DFT results

We ran DFT-PBEsol on the band of the bend of OH bonded to Si (mixed with the Si-O stretch of OH bonded to Si; motion of the slab's own bonds; one mode per cell) at the reacting site after the step O-H* + Si(nPr)Cl3 → O-Si(nPr)Cl2* + HCl on a-SiO$_2$ (4.1 OH/nm²) (1.5 nm² cell) (remark: not checked against measurements; one small patch, and a learned potential made the glass; the product may have lower forms) and found that its IR intensity per cell with the field normal to the surface is 1.2 km/mol.
When the surface step CuCl* + B* → Cu* + BCl* on the Cu(111) surface is calculated with r²SCAN+rVV10//rev-vdW-DF2 (remark: this method puts whole depositions too far uphill), the reaction energy at infinite separation of the adsorbed species is -0.73 eV.
We ran PBE0-D3(BJ) on the gas-phase reaction cyclo[C(CH(CH3)2)CH2CH2C(CH3)CHCH] → cyclo[C(C(CH3)2)CH2CHC(CH3)CHCH] + H2 (remark: not checked against measurements) and found that its reaction enthalpy at 298 K is 111.9 kJ mol⁻¹ and its entropy of reaction at 298 K and 1 bar is 128 J/(mol K).
When a Hf atom (bonded to O and 11 C) of gaseous methoxo(methyl)bis(methylcyclopentadienyl)hafnium (Hf(MeCp)2Me(OMe)) (isolated molecule) is calculated with HSE06 ΔSCF on r²SCAN+rVV10 geometries (remark: its lab check passed, but lacked some of these elements; its calibration, in a metal, may not carry over; less sure for a transition metal in a compound), the binding energy E$_b$ of the hafnium 4f7/2 level with respect to the vacuum level on a scale anchored to one measured peak is 20.69 eV.
We ran transition-state theory with Eckart tunneling on PW6B95-D3(BJ)//ωB97X-D3(BJ) on the gas-phase ligand-exchange reaction RuF5 + Si2H6 → RuHF4 + SiH3SiH2F (remark: not checked against measurements; in ωB97M-V at 300 °C it's limited by collisions, so only an upper bound; overstated, as the saddle lies below the reactants) and found that its log10 k at 100 °C (high-pressure limit, k in cm³ molecule⁻¹ s⁻¹) is -9.5, its log10 k at 200 °C (high-pressure limit, k in cm³ molecule⁻¹ s⁻¹) is -9.5, its log10 k at 300 °C (high-pressure limit, k in cm³ molecule⁻¹ s⁻¹) is -9.6 and its log10 k at 400 °C (high-pressure limit, k in cm³ molecule⁻¹ s⁻¹) is -10.0.
When the reaction SiCl2CH2CHCH2* → SiClCH2CHCH2* + Cl* on Co/Si-terminated CoSi(100) is calculated with r²SCAN+rVV10//rev-vdW-DF2 (remark: not checked against measurements; the slab's lower magnetic state isn't used), the reaction energy at infinite separation of the adsorbed species is -0.13 eV.
We ran DFT-r2SCAN on polar Pca2₁ Hf$_{0.5}$Zr$_{0.5}$O$_2$ containing Gd on 6.25% of cation sites together with compensating O-site vacancies on 1.56% of O sites (stress-free, one quasi-random Hf15Zr15Gd2O63 cell, single domain, axis 1 the long one and 3 along the polarization as counted from fluorite) (remark: not checked against measurements) and found that its piezoelectric stress coefficient e$_{33}$ is -1.34 C m⁻², its piezoelectric stress coefficient e$_{31}$ is -1.61 C m⁻², its piezoelectric stress coefficient e$_{32}$ is -1.62 C m⁻², its piezoelectric stress coefficient e$_{15}$ is -0.26 C m⁻² and its piezoelectric stress coefficient e$_{24}$ is 0.64 C m⁻².
When the ligand transfer F* + Zn(C2H5)2 → C2H5* + ZnF(C2H5), which hands C2H5 to a top Ga atom (originally bonded to 3 F and 2 O) on fluorinated β-Ga2O3(010), with 11.6 F per nm² (1.37 nm² cell) is calculated with r²SCAN+rVV10 (remark: the product has a lower form; the surface is metastable, as it has a lower form), the product-state length of the new C-Ga bond is 1.96 angstrom.
We ran rev-vdW-DF2 on AlH$_2$I adsorbed on the Mo(110) surface (remark: a bond is so stretched that an adsorbate may be little more than its pieces) and found that its ΔZPVE on adsorption is 0.03 eV, its total net Bader charge summed over the adsorbate atoms is -0.35 e, its Δφ on adsorption at 1.12 nm² per adsorbate is -0.13 eV and its highest adsorbate normal-mode frequency (harmonic approximation) is 1862 1/cm.
We ran ωB97M-V/SMD//B3LYP-D4 on the second transition state in the aqueous oxidation of the Ge-Si bond of GeH(GeH3)2-SiH3 (a cluster model of SiGe) by HO2⁻ (3 further explicit waters, etchant at 1 mol/L, multistep oxidation; at this point: Ge-Si breaks) (remark: the vibrations don't confirm a saddle) and found that its Wiberg bond order (WBO) of the germanium–silicon bond to the leaving group is 0.20, its intrinsic atomic orbital (IAO) charge on the Ge center is -0.33 e and its leaving-silicon IAO charge is 0.91 e.
When MoO(NH$_3$)Cl* → MoO(HCl)(NH$_2$)* on the Mo/N-terminated β-Mo$_2$N(001) surface is calculated with r²SCAN+rVV10//rev-vdW-DF2 (remark: this method puts whole depositions too far uphill), the reaction energy at infinite separation of the adsorbed species is 2.30 eV.
We ran B2GP-PLYP-D3(BJ)//ωB97X-D3(BJ) on the reaction SnHCl$_3$(g) → SnHCl$_2$(g) + Cl(g) (remark: not checked against measurements) and found that its BDE at 0 K is 3.69 eV.
When a fully strained (unrelaxed in-plane) epitaxial Al layer on Pt(110) is calculated with r²SCAN+rVV10, the epitaxial strain vs. relaxed fcc (110) of the film material (tension > 0) is -1.6 %.
When the gas-phase protolysis MoOF4 + HN(CH3)2 → MoO(N(CH3)2)F3 + HF is calculated with CCSD(T)//ωB97X-D3(BJ) (remark: the same calculation in ωB97M-V missed its lab check on transition metals' reaction enthalpies), the enthalpy of reaction at 298 K is -14.3 kJ mol⁻¹.
We ran r²SCAN+rVV10 on the reaction Si-N + H2S → Si-SH + H-N of one molecule with one Si-N bond in hydrogenated amorphous silicon nitride (SiN:H) with 20% H (modelled as Si44N62H26) (at one 1.79 Å bond picked for a low transition state, for a low product and as typical, with the attacked Si bonded to 1 H and 3 N, and the leaving N to 1 H and 2 Si at angles of 109° and 136° to the bond) (remark: the glass is a bond-switching model; includes a lasting rearrangement of the glass) and found that its zero-point energy correction to the pre-reaction complex energy (relative to the free gas and the empty glass) is 0.08 eV, its ZPE of the transition state minus that of the free gas and the empty glass is 0.02 eV and its change in zero-point energy on reaction (from the free molecule and the empty glass) is 0.19 eV.
We ran DFT-r2SCAN on an O atom (neighbours Ga at 1.91 Å (which has 5 O), Zn at 1.98 Å (4 O), Zn at 2.06 Å (5 O), In at 2.08 Å (6 O); 3.38 Å from the defect) at an O vacancy (charge 0; the missing O was bonded to 2 In and 1 Zn; nearest metals In at 1.7 Å, Zn at 1.8 Å, In at 1.9 Å, In at 3.3 Å and Zn at 3.3 Å) in amorphous In-Ga-Zn oxide (In:Ga:Zn = 3:1:1) (remark: such values missed their lab check; a learned potential made the glass; it may ionize in a larger cell; includes a lasting rearrangement of the glass) and found that its nuclear quadrupole coupling constant C_Q of ¹⁷O is 1.00 MHz and its quadrupolar asymmetry is 0.39.
When the F-for-O substitution in amorphous Ga-Zn oxide with 1 Ga to every 5 Zn (at an O site originally bonded to Zn at 1.89 Å, Zn at 1.94 Å, Zn at 1.96 Å, Zn at 2.19 Å) is calculated with DD-PBE0 (remark: a learned potential made the glass; not checked against measurements; one site in one model; the ion has left its site, so it's more like an interstitial near a neutral vacancy), the (+/-) thermodynamic transition level below the conduction band edge is 0.28 eV.
When the gas-phase reaction RuO4 + B(OH)(OSiH3)2 → RuO3(OB(OSiH3)2)(OH) (second reactant: a molecular model of boron's hydroxyl; surface modeled: silica) is calculated with r²SCAN-D4//ωB97X-D3(BJ) (remark: not checked against measurements), the enthalpy barrier at 298 K with respect to the free reactants on the singlet potential energy surface is 102.8 kJ mol⁻¹.
We ran DFT-PBEsol on Al 3-atom cluster supported on TiN(111) with a complete NH layer occupying the next layer of N sites (unreacted with the surface) (remark: the same calculation in r2SCAN+rVV10 missed its lab check; an idealized termination) and found that its energy of the heaped or upright form less the flat-lying form is 0.39 eV.
When the gas-phase reaction ZnH(OtBu) → ZnH(OH) + Me2C=CH2 is calculated with transition-state theory on ωB97M(2)//PBE0-D3(BJ) (remark: not checked against measurements), the decadic logarithm of k∞ in s⁻¹ at a temperature of 200 °C is -14.0, the decadic logarithm of k∞ in s⁻¹ at a temperature of 300 °C is -9.1 and the decadic logarithm of k∞ in s⁻¹ at a temperature of 400 °C is -5.6.
We ran B2GP-PLYP-D3(BJ)//ωB97X-D3(BJ) on gas-phase negative ion formation via e⁻ + IrO$_2$(OH)$_2$ → IrO(OH)$_2$⁻ + O (remark: not checked against measurements; a ground state's spin is unsure) and found that its reaction threshold energy from thermochemistry at 0 K is 1.54 eV.
When the reaction CH* → C* + H* on Ni/Si-terminated NiSi(111) precovered with 7.8 Si per nm² (1.16 nm² cell) is calculated with harmonic transition-state theory on rev-vdW-DF2 (remark: this method missed its lab check on clean surfaces' barriers; the surface itself rearranges), the log10(k$_f$/s⁻¹) at 200 °C is -7.3, the log10(k$_f$/s⁻¹) at 300 °C is -3.6, the log10(k$_f$/s⁻¹) at 400 °C is -1.1 and the common logarithm of the rate constant of the back reaction in s⁻¹ per site, at 300 °C and unit coverages is 0.0.
We ran LAK on r²SCAN geometries on a Zn atom (bonded to 4 O; 3.95 Å from the defect) at an O vacancy holding one H (charge +1; as H on metal; the missing O was bonded to 2 In and 1 Ga; nearest metals Ga at 1.7 Å, In at 2.1 Å, In at 3.3 Å, In at 3.5 Å and Ga at 3.6 Å) in amorphous In-Ga-Zn oxide (In:Ga:Zn = 2:3:1) (remark: such values missed their lab check; a learned potential made the glass) and found that its ⁶⁷Zn quadrupole coupling C_Q (eQV_zz/h) is -21.1 MHz.
When the gas-phase electron–CH$_2$FBr collision process yielding the CHFBr⁺ fragment ion, a neutral H atom and 2 free electrons is calculated with CCSD(T)//ωB97X-D3(BJ), the reaction threshold energy from thermochemistry at 0 K is 12.53 eV.
When a Ga atom (bonded to 4 O at 1.84 to 1.98 Å) in amorphous Ga-Zn-O with Ga:Zn = 1:1 (defect-free, quenched sample 2) is calculated with r²SCAN with semicore states (remark: such values missed their lab check; a learned potential made the glass), the ⁷¹Ga QCC (C_Q) is 26.3 MHz.
When the gas-phase dissociative ionization e⁻ + BCl3(OMe2) → BCl3⁺ + Me2O + 2 e⁻ is calculated with PBE0-D3(BJ)//ωB97X-D3(BJ) (remark: not checked against measurements), the reaction threshold energy from thermochemistry at 0 K is 11.71 eV.
When the K adatom defect in free-standing monolayer WS$_2$ (2H phase) is calculated with rev-vdW-DF2, the lowest-energy charge state for a mid-gap Fermi level is 1 e.
We ran HSE06 on r²SCAN+rVV10 geometries on (Mg, Zr) co-doped layered hexagonal AlN with 25% Mg and 25% Zr on the cation sites, layers held flat (stress-free, one quasi-random Al24Mg12Zr12N48 cell) (remark: not checked against measurements) and found that its ΔE$_{VBM}$ with respect to the wurtzite phase (aligned at anion sites) is 0.32 eV and its conduction-band offset relative to the wurtzite phase, aligned at the anions is -0.54 eV.
We ran r²SCAN ΔSCF on r²SCAN+rVV10 geometries on a surface Si atom (bonded to 3 N, and to O of the adsorbate; 0.2 Å below the adsorbate-free surface's top heavy atom) beside reacted H2O (split into OH (on Si) and H (on N)) on clean β-Si$_3$N$_4$(0001) surface (coverage 0.67 per nm²) (remark: its lab check passed, but had no case like this; the surface is metastable, as it has a lower form; other products may be lower) and found that its Si 2p3/2 XPS binding energy referred to the vacuum level of the surface before adsorption and calibrated to a single measured peak is 107.22 eV, its Si 2p3/2 chemical shift referenced to the substrate's own Si 2p3/2 line is 0.41 eV, its Si 2p3/2 BE shift from the substrate line (initial-state part only) is 0.04 eV and its final-state term of ΔE$_B$(Si 2p3/2) relative to the substrate peak is 0.37 eV.
We ran DD-r²SCAN on S on Si's site in zinc-blende SiGe (space group F-43m) (an ordered alloy, in its lowest form at each charge) (remark: not checked against measurements) and found that its elastic dipole P at charge +2, Fermi level at the valence band maximum, with P$_{ij}$ = P δ$_{ij}$ (positive for expansion of the host) is 2.4 eV.
We ran r²SCAN+rVV10 on polar Pca2₁ ZrO$_2$ containing Er on 6.25% of cation sites together with compensating O-site vacancies on 1.56% of O sites ((111) film at -2% biaxial strain, one quasi-random Zr30Er2O63 cell, single domain, axis 1 the long one and 3 along the polarization as counted from fluorite) (remark: not checked against measurements) and found that its substrate-clamped piezoelectric constant d$_{33}$,f in the out-of-plane direction is -3.78 pm/V.
When adsorbed CHC on the (211) surface of rhodium (1.07 nm² cell) is calculated with r²SCAN+rVV10//rev-vdW-DF2 (remark: the slab's lower magnetic state isn't used), the E$_{form}$ per adsorbate (mean, 7.5 nm⁻², reference states CH$_4$(g), H$_2$(g)) is 2.52 eV.